First-principles data

Formula  Symmetry  System  Theory  E − E(nonmagnetic) per 3-atom cell [eV]
silver  Fm-3m, cubic  suspended 0.48 nm diameter [110]-oriented nanowire, 3 atoms per unit cell, competing magnetic state with local moments up to 0.03 μ_B summing to 0.09 μ_B  r2SCAN meta-GGA  -0.003